Computed values

rev-vdW-DF2 run on the reaction Ni(CH2CHCH2)* + H* → Ni* + CH3CHCH2* on Al-terminated NiAl(100) (remark: this method missed its lab check; a lower minimum lies just before the saddle) finished: activation barrier from reactants adsorbed at infinite separation = 1.36 eV
optB88-vdW//rev-vdW-DF2 run on the reaction Al(N(CH3)2)2* + RuF5* → Al(N(CH3)2)2F* + RuF4* on Al/Ru-terminated RuAl(110) (remark: the same calculation in rev-vdW-DF2 missed its lab check; a lower path, on which other bonds change too, may exist) finished: activation barrier from reactants adsorbed at infinite separation = 0.28 eV